HSE predicts that a defect pair of O-site S and a missing O atom (SO–VO) in monoclinic HfO<sub>2</sub> [P2<sub>1</sub>/c] (charge +1, spin 1/2, on the O site with 3 Hf at a mean 2.08 Å and the O site with 3 Hf at a mean 2.08 Å, about C1 symmetry, nucleus: Hf with 6 O at 2.03 to 2.24 Å and 1 S at 3.24 Å, 3.43 Å from the atom with the most spin) has a net spin on the atom (in its Voronoi cell) of 0.213 electrons, a net s spin on the atom (in its PAW sphere) of 0.004 electrons, a net p spin on the atom (in its PAW sphere) of 0.006 electrons and a net d spin on the atom (in its PAW sphere) of 0.093 electrons.